Calculated properties

Compound & Symmetry & Theory & Remark & Lowest optical phonon at the zone centre (negative if imaginary) [cm⁻¹] \\
\hline
TiPtSiGe & #31 & PET-OMAD-S (machine-learned potential) & - & 84.21 \\
AgCu3O2 & #166 & PBEsol+U+D3 & - & 69.69 \\
Ga2AlAsSb2 & #156 & SevenNet-l3i5 (machine-learned potential) & - & 42.52 \\
W5Re2 & C2/m & PET-OMat-S (machine-learned potential) & - & 78.91 \\
RuPdGeSi & #4 & PET-MAD-S 1.6 (machine-learned potential) & - & 81.98 \\
Ti2PtNiGe2 & #160 & MACE-MPA-0 (machine-learned potential) & - & 91.63 \\
Tl2ClBr & R-3m & PET-MAD-S 1.6 (machine-learned potential) & - & 32.84 \\
Sn3S2Se4 & #8 & LDA & - & 52.31 \\
InGaAlAs3 & #156 & PBEsol & - & 42.86 \\
ordered PtS0.5Se0.5Te & #156 & PBEsol & - & 43.14 \\
ordered ZnSe0.4Te0.6 & #160 & PBEsol & - & 28.83 \\
W2MoS3Se3 & Cm & PET-OMat-S+D3(BJ) (machine-learned potential) & - & 96.84 \\
Ti2MnCo & #123 & MACE-MPA-0 (machine-learned potential) & - & 156.2 \\
RuNiSi4 & P4/mmm & PBE & - & 123.5 \\
ordered CdS0.25Se0.25Te0.5 & #160 & Stillinger-Weber (force field) & - & 41.76 \\
VNbCN & #156 & SevenNet-0 (machine-learned potential) & - & 74.74 \\
InCu3O2 & #166 & MACE-MPA-0 (machine-learned potential) & doubtful: it relaxed to a cell whose proportions differ from the given one's by over 8% & 37.51 \\
ordered In0.4Ga0.4Al0.2P & #44 & PET-OMat-S (machine-learned potential) & - & 56.88 \\
FeCoNi & #107 & SevenNet-0 (machine-learned potential) & doubtful: it relaxed to a cell whose proportions differ from the given one's by over 8% & 128.3 \\
ordered In0.4Ga0.6Sb & #44 & MACE-MPA-0 (machine-learned potential) & - & 39.89 \\
TiHfCN & #123 & PBE & - & 214.0 \\
ZrTiSi2 & Pmn21 & PBEsol & - & 159.9 \\
BiSbSeTe2 & C2/m & PET-OMat-S+D3(BJ) (machine-learned potential) & - & 41.93 \\
SnSi2Ge3 & Imm2 & PET-OMat-S+D3(BJ) (machine-learned potential) & - & 63.74 \\